First-principles data

Formula, Symmetry, Case, Functional, Result
CrZn2O4, C2/c, -, DFT (r2SCAN), formation energy from the elements -1.7 eV atom⁻¹
In4AuLiCa2, Amm2, -, HSEsol+SOC, electronic DOS in a window of about ±0.2 eV centered on the Fermi energy 0.266 states/eV per atom
C7H6ClNO2, P-1, at 6 GPa, HSE06+D3, d_max from H to its first coordination shell 1.084 Å; volume change -21.04 %
Zn4Hg2SeTe5, P3m1, -, DFT-PBEsol, cell parameter a 4.342 Å; c-axis lattice parameter 21.41 Å; theoretical density 6.553 g/cc; mean nearest-neighbour distance 2.630 Å